the reaction SiClN(CH3)2* → SiN(CH3)2* + Cl* on Sc/Si-terminated ScSi(010) (axes c < a < b) | harmonic transition-state theory on optB88-vdW//rev-vdW-DF2 (remark: the same calculation in rev-vdW-DF2 missed its lab check on barriers; the saddle is mainly another motion than the bond's breaking) | log10 of the forward rate constant in s⁻¹ at 200 °C 12.0 | log10 of the forward rate constant in s⁻¹ at 300 °C 12.0 | log10 of the forward rate constant in s⁻¹ at 400 °C 12.0 | log10 of the reverse rate coefficient in s⁻¹ per surface site at 300 °C, for unit coverages of the reacting species -2.0
atomic Cl adsorbed on Al/Rh-terminated RhAl(110) precovered with 5.9 Cl per nm², 1.01 nm² cell | r²SCAN+rVV10//rev-vdW-DF2 (remark: the same calculation in rev-vdW-DF2 missed its lab check on clean surfaces) | adsorption energy ΔE_ads (exothermic negative) -2.99 eV | E_ads − E_ads(clean surface), positive if weaker 0.70 eV